First-principles data

strontium calcium gold antimonide SrCaAu2Sb2 (#8)
functional: AM05
remark: doubtful: the cell and its end members may not have kept one structure
energy of mixing from SrAuSb and CaAuSb in the P-6m2 structure: 7.394 meV/atom